{"compound": "orthorhombic AgHf2", "space_group": "Cmcm, orthorhombic", "method": "PBEsol", "remark": "doubtful: it includes the strain energy of another functional's geometry", "energy of formation [eV/atom]": 0.06}
{"compound": "hexagonal Co6MoW", "space_group": "P-6m2, hexagonal", "method": "PBE", "energy of formation [eV/atom]": -0.04}